Bi2ScAlO6 (R-3) was studied in EV93 (remark: doubtful), where its hole effective mass m_h* harmonically averaged over directions equals 1.632 m_0.
Ga2Al3PBi4 (R3m) (keeping the Ga2Al3PSb4 lattice) was studied in hybrid DFT (HSE06), where its N(E) within ~0.2 eV of E_F equals 0.022 states/eV per atom.